r²SCAN+rVV10 run on C8H16MnN8O6 (P21/c) finished: volume = 9.4 Å^3/atom
r²SCAN shifted to the HSE06 gap run on Na₄MoO₅ (P1̄) finished: threshold energy for direct absorption of 1 per micrometer = 4.48 eV, calculated blueshift of the absorption onset from the bandgap = 0.09 eV, threshold energy for direct absorption of 10 per micrometer = 5.04 eV, α_dir(589 nm) = 0.00 per μm, photovoltaic efficiency limit of a 0.5 μm film from direct optical transitions = 0.0 %
r2SCAN run on SrPt₂Ga₂ (I4/mmm) finished: formation energy per atom = -0.90 eV/atom
r²SCAN+U run on CeMnO(AsO4) (C2/c) finished: energy above hull (E_hull) = 160 meV atom⁻¹, mass per unit volume = 4.28 g/cc
r2SCAN run on SmRh₄B₄ (P4₂/nmc) finished: samarium 5d density of states at the Fermi energy per eV per samarium atom = 0.58, rhodium 4d density of states at the Fermi energy per eV per rhodium atom = 0.59, boron 2p density of states at the Fermi energy per eV per boron atom = 0.29
r2SCAN run on Sr₂RhPt₃As₄ (P4̄m2) finished: imaginary part of the interband dielectric function at 0.5 eV = 44, imaginary part of the interband dielectric function at 0.75 eV = 30, imaginary part of the interband dielectric function at 1 eV = 24, imaginary part of the interband dielectric function at 1.25 eV = 22, imaginary part of the interband dielectric function at 1.5 eV = 20, imaginary part of the interband dielectric function at 2 eV = 11
r2SCAN run on La2Ga3Al (Fmmm) finished: absorption cross section per unit volume of a small sphere in water from 400 to 700 nm = 14 μm²/μm³, absorption cross section per unit volume of a small sphere in water from 700 to 1350 nm = 5.0 μm²/μm³
r2SCAN run on CeEuNi2Sn4 (Amm2) finished: absolute local spin moment on Ce including SOC = 1.02 μB, absolute local spin moment on Eu including SOC = 6.80 μB
r²SCAN+U run on Ag₂Ni₂RhO₆ (C2/m) finished: number of electrons in occupied 4d states per Ag atom = 9.7, occupied Ag 4d band centre relative to E_F = -3.36 eV, number of electrons in occupied 3d states per Ni atom = 8.1, occupied Ni 3d band centre relative to E_F = -3.60 eV, number of electrons in occupied 4d states per Rh atom = 7.0, occupied Rh 4d band centre relative to E_F = -3.19 eV
r²SCAN+rVV10 run on BaLaGaSe₄ (P2₁/m) finished: nearest-neighbour bond length d(Ga–Se) = 2.38 Å, nearest-neighbour bond length d(La–Se) = 3.01 Å, nearest-neighbour bond length d(Ba–Se) = 3.19 Å
r2SCAN run on Sc₃PS₂ (Immm) finished: average atomic basin volume of scandium from Bader analysis = 10.6 Å^3, average atomic basin volume of phosphorus from Bader analysis = 26.6 Å^3, average atomic basin volume of sulfur from Bader analysis = 25.0 Å^3
r2SCAN run on SrHg₄F₁₀ (I4/m) finished: volume = 14.6 Å^3/atom
r2SCAN run on Rh₄Ir₂Pd (R3̄m) finished: rigidity modulus = 153 GPa, Young's modulus = 390 GPa, Poisson ratio = 0.28, mass per unit volume = 15.3 g/cc, bulk modulus under hydrostatic loading = 289 GPa, universal anisotropy index A^U = 0.40
r²SCAN+U+rVV10 run on KTiSnCl₆ (C2/c) finished: net magnetic moment μ = 0.11 μB/atom
r2SCAN run on Mn2NiPtN (P4/mmm) finished: net magnetic moment μ = 0.00 μB/atom
r2SCAN run on ScIrIn₅ (P4/mmm) finished: nearest-neighbour bond length d(Ir–In) = 2.74 Å, shortest In–In bond length = 3.00 Å, nearest-neighbour bond length d(Sc–In) = 3.14 Å